Calculations on the aqueous cleavage of the Si-N bond of SiCl(OH)2-NHSiH3 (a cluster model of nitride with leftover Cl) by HF2⁻ (3 further explicit waters, etchant at 1 mol/L) with r²SCAN-D4/SMD//B3LYP-D4 (remark: this method missed its lab check) yield a Gibbs energy of the reactant complex relative to the separated reactants (25 °C) of -0.8 kJ/mol and a Gibbs energy of the product complex relative to the separated reactants (25 °C) of -57.0 kJ/mol.
Calculations on the aqueous cleavage of the Si-O bond of SiH2(OSiH3)-OSiH3 (a cluster model of hydrogen silsesquioxane) by water (3 further explicit waters, in pure water, associative path) with PBE0-D3(BJ)/SMD//B3LYP-D4 (remark: this method missed its lab check) yield a Gibbs energy of the reactant complex relative to the separated reactants (25 °C) of 24.4 kJ/mol, a Gibbs energy of the first intermediate relative to the separated reactants (adduct, 25 °C) of 47.8 kJ/mol, a Gibbs energy of the second transition state relative to the separated reactants (H transfer, 25 °C) of 69.0 kJ/mol, a Gibbs energy of the second intermediate relative to the separated reactants (adduct, 25 °C) of 67.9 kJ/mol and a Gibbs energy of the product complex relative to the separated reactants (25 °C) of 25.8 kJ/mol.
With LC-ωPBE-D3(BJ)/SMD//B3LYP-D4, we obtain for the aqueous cleavage of the Si-N bond of Si(NH2)3-NH2 (a cluster model of silicon nitride) by NH2OH (by its O) (microsolvated by 3 extra waters, 1 mol/L etchant, associative route) (remark: this method missed its lab check) a Gibbs energy of the reactant complex relative to the separated reactants (25 °C) of 10.4 kJ/mol, a Gibbs energy of the first transition state relative to the separated reactants (Si-O forms, 25 °C) of 61.8 kJ/mol, a Gibbs energy of the intermediate relative to the separated reactants (adduct, 25 °C) of -4.4 kJ/mol, a Gibbs energy of the second transition state relative to the separated reactants (Si-N breaks, 25 °C) of 9.7 kJ/mol and a Gibbs energy of the product complex relative to the separated reactants (25 °C) of -42.3 kJ/mol.
With ωB97M-V/SMD//B3LYP-D4, we obtain for Ge(SiH₃)(OH)₂-H + H2O (aqueous Ge-H cleavage, SiGe cluster model) (associative reaction in pure water with 3 more waters included explicitly) (remark: this method missed its lab check) a Gibbs energy of the reactant complex relative to the separated reactants (25 °C) of 12.4 kJ/mol, a Gibbs energy of the intermediate relative to the separated reactants (adduct, 25 °C) of 98.8 kJ/mol, a Gibbs energy of the second transition state relative to the separated reactants (Ge-H breaks and H transfer, 25 °C) of 141.9 kJ/mol and a Gibbs energy of the product complex relative to the separated reactants (25 °C) of -8.3 kJ/mol.
With LC-ωPBE-D3(BJ)/SMD//B3LYP-D4, we obtain for the aqueous cleavage of the Ge-H bond of GeH(GeH3)(OH)-H (a cluster model of germanium) by F⁻ (3 further explicit waters, etchant at 1 mol/L, associative path) (remark: this method missed its lab check) a Gibbs energy of the reactant complex relative to the separated reactants (25 °C) of 30.7 kJ/mol, a Gibbs energy of the first transition state relative to the separated reactants (Ge-F forms, 25 °C) of 109.0 kJ/mol, a Gibbs energy of the first intermediate relative to the separated reactants (adduct, 25 °C) of 69.7 kJ/mol, a Gibbs energy of the second intermediate relative to the separated reactants (with the bond broken and a new group on the center, 25 °C) of 151.5 kJ/mol and a Gibbs energy of the product complex relative to the separated reactants (25 °C) of 37.7 kJ/mol.
Calculations on the wet-etch step in which HF in water breaks the Ge-Si bond of the SiGe cluster model Ge(SiH₃)₃-SiH₃ (explicit solvation by 3 extra waters, 1 molar etchant, direct channel, not via an adduct) with ωB97M-V/C-PCM//B3LYP-D4 (remark: this method missed its lab check) yield a Gibbs energy of the reactant complex relative to the separated reactants (25 °C) of 37.0 kJ/mol, a Gibbs energy of the transition state relative to the separated reactants (Ge-F forms, Ge-Si breaks and 4 H transfers, 25 °C) of 216.8 kJ/mol and a Gibbs energy of the product complex relative to the separated reactants (25 °C) of 40.4 kJ/mol.
With PBE0-D3(BJ)/SMD//B3LYP-D4, we obtain for the aqueous cleavage of the Si-N bond of Si(OSiH3)(NH2)2-NHSiH3 (a cluster model of silicon oxynitride) by HF (3 further explicit waters, etchant at 1 mol/L, associative path) (remark: this method missed its lab check) a Gibbs energy of the reactant complex relative to the separated reactants (25 °C) of 5.3 kJ/mol, a Gibbs energy of the first transition state relative to the separated reactants (Si-F forms, 25 °C) of 17.5 kJ/mol, a Gibbs energy of the first intermediate relative to the separated reactants (adduct, 25 °C) of -37.3 kJ/mol, a Gibbs energy of the second transition state relative to the separated reactants (Si-O forms and 2 H transfers, 25 °C) of 24.5 kJ/mol, a Gibbs energy of the second intermediate relative to the separated reactants (adduct, 25 °C) of -55.4 kJ/mol and a Gibbs energy of the third intermediate relative to the separated reactants (adduct, 25 °C) of -20.6 kJ/mol.
Calculations on the aqueous cleavage of the Si-O bond of Si(OH)2-O in the ring Si(OH)2O(Si(OH)2O)2 (a cluster model of strained SiO2) by acid hydrolysis with H3O⁺ (microsolvated by 3 extra waters, 1 mol/L etchant, associative route) with PBE0-D3(BJ)/SMD//B3LYP-D4 (remark: this method missed its lab check; probably too high, as the hydronium must stay beside the bond) yield a Gibbs energy of the reactant complex relative to the separated reactants (25 °C) of 14.8 kJ/mol, a Gibbs energy of the first transition state relative to the separated reactants (Si-O forms, 25 °C) of 72.7 kJ/mol, a Gibbs energy of the first intermediate relative to the separated reactants (adduct, 25 °C) of 62.2 kJ/mol, a Gibbs energy of the second transition state relative to the separated reactants (H transfer, 25 °C) of 84.2 kJ/mol, a Gibbs energy of the second intermediate relative to the separated reactants (adduct, 25 °C) of 87.1 kJ/mol and a Gibbs energy of the third transition state relative to the separated reactants (Si-O breaks and H transfer, 25 °C) of 91.4 kJ/mol.
With ωB97M-V/SMD//B3LYP-D4, we obtain for the aqueous cleavage of the Si-O bond of Si(OH)3-OHf(OH)3 (a cluster model of a silicate of Hf) by acid hydrolysis with H3O⁺ (3 further explicit waters, etchant at 1 mol/L, associative path) (remark: this method missed its lab check; includes the metal's uptake of water; the metal may hold too few waters; forms with a further bridge, which can be much lower, were left out) a Gibbs energy of the reactant complex relative to the separated reactants (25 °C) of -62.2 kJ/mol, a Gibbs energy of the first transition state relative to the separated reactants (Si-O forms, 25 °C) of 12.8 kJ/mol, a Gibbs energy of the first intermediate relative to the separated reactants (adduct, 25 °C) of 6.1 kJ/mol, a Gibbs energy of the second transition state relative to the separated reactants (H transfer, 25 °C) of 6.7 kJ/mol, a Gibbs energy of the second intermediate relative to the separated reactants (adduct, 25 °C) of -8.8 kJ/mol and a Gibbs energy of the third transition state relative to the separated reactants (Si-O breaks, 25 °C) of 1.3 kJ/mol.
Calculations on the HF-assisted Si-O hydrolysis step in aqueous etching of SiO₂ (modeled by the Si(OH)₂F-OSi(OH)₃ cluster) (microsolvated by 3 extra waters, 1 mol/L etchant, associative route) with ωB97M-V/SMD//B3LYP-D4 (remark: this method missed its lab check) yield a Gibbs energy of the reactant complex relative to the separated reactants (25 °C) of 17.0 kJ/mol, a Gibbs energy of the intermediate relative to the separated reactants (adduct, 25 °C) of 43.2 kJ/mol, a Gibbs energy of the second transition state relative to the separated reactants (Si-O breaks and 3 H transfers, 25 °C) of 78.7 kJ/mol and a Gibbs energy of the product complex relative to the separated reactants (25 °C) of 29.0 kJ/mol.
With ωB97M-V/SMD//B3LYP-D4, we obtain for OH⁻-mediated Si–O bond scission in the SiO₂ model cluster Si(OH)₃-OSiH₃ in water (microsolvated by 3 extra waters, 1 mol/L etchant, associative route) (remark: this method missed its lab check) a Gibbs energy of the reactant complex relative to the separated reactants (25 °C) of -18.0 kJ/mol, a Gibbs energy of the first transition state relative to the separated reactants (Si-O forms and H transfer, 25 °C) of 37.4 kJ/mol, a Gibbs energy of the intermediate relative to the separated reactants (adduct, 25 °C) of 5.5 kJ/mol, a Gibbs energy of the second transition state relative to the separated reactants (Si-O breaks, 25 °C) of 27.5 kJ/mol and a Gibbs energy of the product complex relative to the separated reactants (25 °C) of -14.0 kJ/mol.
With ωB97M-V/C-PCM//B3LYP-D4, we obtain for the cleavage of the Si–C bond in Si(OH)F₂-CH₂SiH₃ (model cluster for SiC or SiCO) by aqueous HF₂⁻ (microsolvated by 3 extra waters, 1 mol/L etchant, associative route) (remark: this method missed its lab check) a Gibbs energy of the reactant complex relative to the separated reactants (25 °C) of 14.2 kJ/mol, a Gibbs energy of the first transition state relative to the separated reactants (Si-F forms and Si-O forms, 25 °C) of 80.8 kJ/mol, a Gibbs energy of the first intermediate relative to the separated reactants (adduct, 25 °C) of 37.6 kJ/mol, a Gibbs energy of the second transition state relative to the separated reactants (Si-O breaks and H transfer, 25 °C) of 82.7 kJ/mol, a Gibbs energy of the second intermediate relative to the separated reactants (adduct, 25 °C) of 26.4 kJ/mol and a Gibbs energy of the third transition state relative to the separated reactants (Si-F forms, 25 °C) of 66.9 kJ/mol.
With ωB97M-V/C-PCM//B3LYP-D4, we obtain for the aqueous cleavage of the Ti-N bond of Ti(NH2)3-NHTi(NH2)3 (a cluster model of a nitrogen-rich nitride of Ti) by acid hydrolysis with H3O⁺ (reactants plus 3 explicit H2O, etchant conc. 1 M, hydrolysis route) (remark: this method missed its lab check; includes the metal's uptake of water; the metal may hold too few waters; forms with a further bridge, which can be much lower, were left out) a Gibbs energy of the reactant complex relative to the separated reactants (25 °C) of -430.5 kJ/mol, a Gibbs energy of the transition state relative to the separated reactants (Ti-N breaks, 25 °C) of -384.5 kJ/mol and a Gibbs energy of the product complex relative to the separated reactants (25 °C) of -407.5 kJ/mol.
Calculations on the aqueous-phase scission of the Si-O linkage by H₂SO₄ in the Si(OSiH₃)₂(CH₃)-OSiH₃ cluster representing a low-κ SiCOH dielectric (associative reaction path, 1 M etchant as a preformed complex, 3 added explicit waters) with ωB97M-V/C-PCM//B3LYP-D4 (remark: this method missed its lab check) yield a Gibbs energy of the reactant complex relative to the separated reactants (25 °C) of 33.9 kJ/mol, a Gibbs energy of the first transition state relative to the separated reactants (Si-O forms and H transfer, 25 °C) of 80.1 kJ/mol, a Gibbs energy of the intermediate relative to the separated reactants (adduct, 25 °C) of 69.5 kJ/mol, a Gibbs energy of the second transition state relative to the separated reactants (Si-O breaks and H transfer, 25 °C) of 70.9 kJ/mol and a Gibbs energy of the product complex relative to the separated reactants (25 °C) of 29.4 kJ/mol.
Calculations on the aqueous cleavage of the Si-Si bond of Si(SiH3)(PH2)(OH)-SiH3 (a cluster model of silicon with phosphorus) by HF (microsolvated by 3 extra waters, 1 mol/L etchant, associative route) with ωB97M-V/SMD//B3LYP-D4 (remark: this method missed its lab check) yield a Gibbs energy of the reactant complex relative to the separated reactants (25 °C) of 25.8 kJ/mol, a Gibbs energy of the first transition state relative to the separated reactants (Si-F forms and 2 H transfers, 25 °C) of 61.1 kJ/mol, a Gibbs energy of the intermediate relative to the separated reactants (adduct, 25 °C) of 48.2 kJ/mol, a Gibbs energy of the second transition state relative to the separated reactants (Si-Si breaks and 2 H transfers, 25 °C) of 92.8 kJ/mol and a Gibbs energy of the product complex relative to the separated reactants (25 °C) of -93.4 kJ/mol.
With LC-ωPBE-D3(BJ)/SMD//B3LYP-D4, we obtain for the aqueous HF + HCl etch step that breaks the Si-O bond of the SiO₂ model cluster Si(OH)₂F-OSi(OH)₃ (associative reaction path, 1 M etchant as a preformed complex, 3 added explicit waters) (remark: this method missed its lab check) a Gibbs energy of the reactant complex relative to the separated reactants (25 °C) of 16.7 kJ/mol, a Gibbs energy of the first transition state relative to the separated reactants (Si-F forms and H transfer, 25 °C) of 41.3 kJ/mol, a Gibbs energy of the first intermediate relative to the separated reactants (adduct, 25 °C) of 29.8 kJ/mol, a Gibbs energy of the second intermediate relative to the separated reactants (adduct, 25 °C) of 25.7 kJ/mol, a Gibbs energy of the third transition state relative to the separated reactants (Si-O breaks, 25 °C) of 37.6 kJ/mol and a Gibbs energy of the product complex relative to the separated reactants (25 °C) of 13.0 kJ/mol.
Calculations on the aqueous cleavage of the Si-O bond of Si(OH)2-O in the ring Si(OH)2O(Si(OH)2O) (a cluster model of strained SiO2) by HF2⁻ (microsolvated by 3 extra waters, 1 mol/L etchant, associative route) with ωB97M-V/C-PCM//B3LYP-D4 (remark: this method missed its lab check) yield a Gibbs energy of the reactant complex relative to the separated reactants (25 °C) of -6.0 kJ/mol, a Gibbs energy of the first transition state relative to the separated reactants (Si-F forms, 25 °C) of 10.9 kJ/mol, a Gibbs energy of the intermediate relative to the separated reactants (adduct, 25 °C) of -46.9 kJ/mol, a Gibbs energy of the second transition state relative to the separated reactants (Si-O breaks and H transfer, 25 °C) of -42.6 kJ/mol and a Gibbs energy of the product complex relative to the separated reactants (25 °C) of -103.8 kJ/mol.
With ωB97M-V/SMD//B3LYP-D4, we obtain for the aqueous cleavage of the Ti-N bond of Ti(NH2)3-NHTi(NH2)3 (a cluster model of a nitrogen-rich nitride of Ti) by HF with H3O⁺ (route starting with metal binding of the new group, in 1 M pre-associated etchant with 3 extra explicit solvent waters) (remark: this method missed its lab check; includes the metal's uptake of water; the metal may hold too few waters; forms with a further bridge, which can be much lower, were left out) a Gibbs energy of the reactant complex relative to the separated reactants (25 °C) of -531.0 kJ/mol, a Gibbs energy of the first transition state relative to the separated reactants (Ti-F forms, 25 °C) of -502.2 kJ/mol, a Gibbs energy of the first intermediate relative to the separated reactants (with the bond whole and a new group other than water on the metal, 25 °C) of -577.7 kJ/mol, a Gibbs energy of the second transition state relative to the separated reactants (2 H transfers, 25 °C) of -461.8 kJ/mol, a Gibbs energy of the second intermediate relative to the separated reactants (with the bond whole and a new group other than water on the metal, 25 °C) of -512.1 kJ/mol and a Gibbs energy of the product complex relative to the separated reactants (25 °C) of -615.0 kJ/mol.
Calculations on hydrolysis of the Ga–O bond in the Ga₂O₃ cluster model Ga(OH)F(H₂O)-OGa(OH)₂(H₂O) by H2O in aqueous solution (3 extra explicit H2O, pure water, hydrolysis reaction) with r²SCAN-D4/SMD//B3LYP-D4 (remark: this method missed its lab check; includes the metal's uptake of water; the metal may hold too few waters; forms with a further bridge, which can be much lower, were left out) yield a Gibbs energy of the reactant complex relative to the separated reactants (25 °C) of -21.4 kJ/mol, a Gibbs energy of the transition state relative to the separated reactants (Ga-O breaks, 25 °C) of 5.4 kJ/mol and a Gibbs energy of the product complex relative to the separated reactants (25 °C) of -14.4 kJ/mol.
With ωB97M-V/SMD//B3LYP-D4, we obtain for the aqueous cleavage of the Si-C bond of SiF-CH2 at a corner of the cage Si4(CH2)6, whose other corners bear H (a cluster model of SiC) by OH⁻ (microsolvated by 3 extra waters, 1 mol/L etchant, associative route) (remark: this method missed its lab check) a Gibbs energy of the reactant complex relative to the separated reactants (25 °C) of 34.9 kJ/mol, a Gibbs energy of the first transition state relative to the separated reactants (Si-O forms, 25 °C) of 81.9 kJ/mol, a Gibbs energy of the intermediate relative to the separated reactants (adduct, 25 °C) of 53.6 kJ/mol, a Gibbs energy of the second transition state relative to the separated reactants (Si-C breaks and H transfer, 25 °C) of 118.1 kJ/mol and a Gibbs energy of the product complex relative to the separated reactants (25 °C) of -77.8 kJ/mol.
Calculations on Si-N bond breaking by aqueous N(CH₃)₄⁺/OH⁻ etchant in the Si nitride model cluster Si(NH₂)₃-NHSiH₃ (associative reaction path, 1 M etchant as a preformed complex, 3 added explicit waters) with ωB97M-V/SMD//B3LYP-D4 (remark: this method missed its lab check) yield a Gibbs energy of the reactant complex relative to the separated reactants (25 °C) of 25.3 kJ/mol, a Gibbs energy of the first transition state relative to the separated reactants (Si-O forms, 25 °C) of 71.6 kJ/mol, a Gibbs energy of the first intermediate relative to the separated reactants (adduct, 25 °C) of 32.6 kJ/mol, a Gibbs energy of the second transition state relative to the separated reactants (H transfer, 25 °C) of 33.5 kJ/mol, a Gibbs energy of the second intermediate relative to the separated reactants (adduct, 25 °C) of 15.6 kJ/mol and a Gibbs energy of the third intermediate relative to the separated reactants (adduct, 25 °C) of 63.8 kJ/mol.
With r²SCAN-D4/SMD//B3LYP-D4, we obtain for the aqueous-phase reaction SiH₃-SiH₃ + NH₂O⁻ (Si–Si cleavage, Si cluster model) (3 further explicit waters, etchant at 1 mol/L) (remark: this method missed its lab check) a Gibbs energy of the reactant complex relative to the separated reactants (25 °C) of 20.2 kJ/mol and a Gibbs energy of the product complex relative to the separated reactants (25 °C) of -66.0 kJ/mol.
Calculations on the aqueous oxidation of the Si-H bond of Si(BH3⁻)(SiH3)(OH)-H (a cluster model of silicon with boron) by HO2⁻ (1 M etchant, +3 explicit H2O, multi-step oxidation) with r²SCAN-D4/SMD//B3LYP-D4 (remark: this method missed its lab check; continuum solvation is poor at so high a charge) yield a Gibbs energy of the reactant complex relative to the separated reactants (25 °C) of 10.7 kJ/mol, a Gibbs energy of the first transition state relative to the separated reactants (Si-O forms, 25 °C) of 44.0 kJ/mol, a Gibbs energy of the intermediate relative to the separated reactants (adduct, 25 °C) of 40.7 kJ/mol, a Gibbs energy of the second transition state relative to the separated reactants (H-O forms, Si-H breaks, O-O breaks and H transfer, 25 °C) of 53.9 kJ/mol and a Gibbs energy of the product complex relative to the separated reactants (25 °C) of -422.4 kJ/mol.
Calculations on the aqueous cleavage of the B-O bond of [B(OH)3-OSiH3]⁻ (a cluster model of borosilicate glass) by F⁻ (3 further explicit waters, etchant at 1 mol/L, dissociative path) with r²SCAN-D4/SMD//B3LYP-D4 (remark: this method missed its lab check; continuum solvation is poor at so high a charge) yield a Gibbs energy of the reactant complex relative to the separated reactants (25 °C) of 24.0 kJ/mol, a Gibbs energy of the first transition state relative to the separated reactants (B-O breaks, 25 °C) of 47.3 kJ/mol, a Gibbs energy of the intermediate relative to the separated reactants (with the bond broken and nothing in its place, 25 °C) of 13.5 kJ/mol, a Gibbs energy of the second transition state relative to the separated reactants (B-F forms, 25 °C) of 45.2 kJ/mol and a Gibbs energy of the product complex relative to the separated reactants (25 °C) of 24.8 kJ/mol.